DFT results

Compound; Symmetry; Method; Density of states at the Fermi level [per eV per atom]
ScZr3Pd4; I4/mmm; r2SCAN; 0.82